Calculated properties

formula  case  theory  remark  result
short-circuited ZrN(111)/Pca2_1-Hf0.5Zr0.5O2(001)/ZrN(111) heterostructure with each electrode terminated by its Zr plane  8 cation planes thick, ordered alloy, rock-salt ZrN strained to fit the film, abrupt single-domain model, polarization counted from cubic fluorite  r²SCAN+rVV10  not checked against measurements; the electrode is strained by up to 6.7%; a band edge is near the Fermi level in r2SCAN+rVV10, so carriers may spill into the film  ratio of the out-of-plane polarization in the middle of the film to that of the bulk 85 %
gaseous Mn(dmp)2  dmp: 3-dimethylaminopropyl  PBE0-D3(BJ)  -  permanent dipole moment 3.27 D; ε_HOMO -4.75 eV; calculated ΔE_HOMO-LUMO 4.41 eV; zero-point vibrational energy 875.3 kJ/mol; molar entropy under standard conditions of pressure, 298 K 550 J/(mol K); ω of the strongest IR band (harmonic) 2997 cm^-1